Q: What does LAK on r²SCAN geometries give for an O atom (bonded to 1 In, 1 Ga and 2 Zn; 3.22 Å from the defect) at an O vacancy (charge +2; the missing O was bonded to 2 Ga and 1 Zn; nearest metals Ga at 2.3 Å, Zn at 2.6 Å, Ga at 3.0 Å, Ga at 3.4 Å and Zn at 3.4 Å) in a-InGaZnO<sub>4</sub> (remark: such values missed their lab check; a learned potential made the glass)?
A: The ¹⁷O quadrupole coupling constant (C_Q) is 3.31 MHz.